Simulation summary

Si on Ga's site with added H near the interface of Al2O3 on cation-terminated In0.5Ga0.5As(001) (3.7 Å into the In0.5Ga0.5As from interface 1, the upper cation-terminated (001) face of In0.5Ga0.5As against Al2O3) was studied in HSE (remark: one site in one model; one charge is only metastable; this method missed its lab check), where its Et − Ev (+1/0), In0.5Ga0.5As equals -0.10 eV.